HCl on the wurtzite ZnO (10-10) surface, bare, coverage 0.75 per nm², reacted: split into Cl (on Zn) and H (on O), 1 Cl-H bond opened by r2SCAN+rVV10 -> shortest bond from adsorbate Cl to surface Zn 2.29 Å, shortest bond from adsorbate H to surface O 0.97 Å